1. non-crystalline In–Ga–Zn oxide with [In]:[Ga]:[Zn] = 2:1:2, O atom (bonded to 2 In and 1 Ga; 2.74 Å from the defect) at an O vacancy holding two H (charge 0; as two H on metals; the missing O was bonded to 3 In and 1 Zn; nearest metals In at 2.0 Å, Zn at 2.1 Å, In at 2.2 Å, In at 2.3 Å and Zn at 3.6 Å): HSE06 on r2SCAN geometries (remark: such values missed their lab check; a learned potential made the glass) ¹⁷O QCC (C_Q) 3.66 MHz
2. non-crystalline In–Ga–Zn oxide with [In]:[Ga]:[Zn] = 3:2:1, O atom (bonded to 1 In and 2 Ga; 3.47 Å from the defect) at an O vacancy (charge +2; the missing O was bonded to 1 In and 2 Ga; nearest metals In at 2.2 Å, Ga at 2.4 Å, Ga at 3.2 Å, In at 3.7 Å and Ga at 3.8 Å): r2SCAN (remark: such values missed their lab check; a learned potential made the glass) ¹⁷O QCC (C_Q) 5.29 MHz, electric field gradient asymmetry parameter 0.39
3. non-crystalline In–Ga–Zn oxide with [In]:[Ga]:[Zn] = 2:1:3, O atom (bonded to 1 In, 1 Ga and 2 Zn; 2.35 Å from the defect) at an O vacancy holding one H (charge -1; as H on metal; the missing O was bonded to 3 In and 1 Zn; nearest metals In at 2.0 Å, In at 2.1 Å, Zn at 2.4 Å, Zn at 3.2 Å and Zn at 3.2 Å): HSE06 on r2SCAN geometries (remark: such values missed their lab check; a learned potential made the glass; it may ionize in a larger cell; metals trap two of the electrons, and in HSE06 such forms are almost never as stable as charge +1; includes a lasting rearrangement of the glass) ¹⁷O QCC (C_Q) -1.92 MHz
4. amorphous In-Zn oxide (In:Zn = 2:1), O atom (bonded to 1 In and 3 Zn at 1.97 to 2.11 Å), defect-free, quenched sample 4: LAK on r2SCAN geometries (remark: such values missed their lab check; a learned potential made the glass) ¹⁷O QCC (C_Q) 2.06 MHz